Calculated properties

Crystal, Space group, Method, Remark, E_f [eV atom⁻¹]
Ga3SiCN3, Pm, RPA@r2SCAN, -, -0.59
Sc5AgS8, F-43m, optB86b-vdW, doubtful: it includes the strain energy of another functional's geometry, -1.86
Ti2SeS, Imma, PET-OMat-S (machine-learned potential), -, -1.19
GaAl6P4As3, R3m, DFT (LDA), doubtful: it includes the strain energy of another functional's geometry, -0.51
Cu2InBTe2Se2, P1, DFT-PBEsol, -, -0.11
TaVCr4Ga2, I4/mmm, DFT-r2SCAN, doubtful, -0.03
Ca4La4IrRu, I4/mmm, AM05, doubtful: it includes the strain energy of another functional's geometry, -0.15
BeAg2SnTe4, I-42m, DFT (LDA), doubtful: it includes the strain energy of another functional's geometry, -0.08
CaPtAsN, P4/nmm, PET-OMat-S (machine-learned potential), -, -0.57
HfZr3Ga2, Fmm2, DFT-PBEsol, -, -0.49
NaAlBiH, P63mc, DFT-PBEsol, -, -0.15
Y2H2O2SeS, Pm, r2SCAN+D3(BJ)-ATM, doubtful: it includes the strain energy of another functional's geometry, -2.20
TiSiO4, F-43m, DFT (LDA), -, -3.10
TaRh3, P63/mmc, vdW-DF3-opt1, -, -0.60
SrPbCl2I2, P-1, vdW-DF-C09, -, -2.01
In2Al3As4Sb, R3m, DFT-PBEsol, -, -0.25
ScAgAu, I4mm, BEEF-vdW, -, -0.53
Hf2V3Ag, R-3m, DFT-HSE06, doubtful: it includes the strain energy of another functional's geometry, 0.12
SrZrF6, P312, DFT-PBEsol, -, -3.83
Mg2CdZnSe4, R3m, MACE-MPA-0 (machine-learned potential), -, -0.84
ZrNiP, P63/mmc, DFT-r2SCAN, -, -1.26
ScAuSe2, P-3m1, DFT-r2SCAN, -, -1.05
CrRe3Fe2Al2, Fmmm, DFT-PBEsol, -, -0.02
Hf2GaC, R-3m, DFT-r2SCAN, -, -0.85